According to r²SCAN, the 189Os Mössbauer spectrum of SmOs2B2 (Fddd) has an osmium isomer shift δ_IS (rel. to Ir-189 source) of -0.85 mm/s.

According to r²SCAN, 189Os Mössbauer spectroscopy of Hf₂OsH₂ (I4/mmm) has an osmium isomer shift δ_IS (rel. to Ir-189 source) of -1.03 mm/s.